Er3Pt (Pnma) was studied in r2SCAN, where its formation energy equals -0.81 eV per atom.